Calculated properties

When an Os substitutional on Hf in monoclinic hafnium(IV) oxide (charge -1, spin 1/2, about C1 symmetry, nucleus: O with 3 Hf at 2.12 to 2.26 Å and 1 Os at 2.18 Å, 2.18 Å from the atom with the most spin) is calculated with PBEsol on HSE06 geometries, the isotropic ¹⁷O hyperfine constant A_iso is -8.81 MHz, the ¹⁷O anisotropic HFCC A_aniso (A∥ = A_iso + 2A_aniso) is -3.84 MHz, the nuclear quadrupole coupling constant of ¹⁷O is -2.64 MHz and the integrated spin magnetization in the atom's Voronoi volume is 0.024 electrons.
We ran PBEsol on HSE06 geometries on a C substitutional on O neighboring a C substitutional on O in monoclinic zirconium(IV) oxide (charge -1, spin 1/2, on the O site with 4 Zr at a mean 2.21 Å and the O site with 3 Zr at a mean 2.09 Å, about C1 symmetry, nucleus: O with 3 Zr at 2.03 to 2.16 Å, 2.99 Å from the atom with the most spin) (remark: this charge is never the stable one) and found that its isotropic ¹⁷O hyperfine constant A_iso is -2.68 MHz, its ¹⁷O anisotropic HFCC A_aniso (A∥ = A_iso + 2A_aniso) is -3.34 MHz, its nuclear quadrupole coupling constant of ¹⁷O is -0.40 MHz and its integrated spin magnetization in the atom's Voronoi volume is 0.029 electrons.
We ran DD-PBE0 on HSE06 geometries on a Pb substitutional on Al in alpha-aluminum(III) oxide in R-3c (charge 0, spin 1/2, about C3 symmetry, nucleus: O with 3 Al at 1.81 to 1.94 Å and 1 Pb at 2.10 Å, 2.1 Å from the atom with the most spin, mean of 3 alike) and found that its isotropic ¹⁷O hyperfine constant A_iso is -97.7 MHz, its ¹⁷O anisotropic HFCC A_aniso (A∥ = A_iso + 2A_aniso) is -28.0 MHz, its nuclear quadrupole coupling constant of ¹⁷O is 1.98 MHz and its integrated spin magnetization in the atom's Voronoi volume is 0.155 electrons.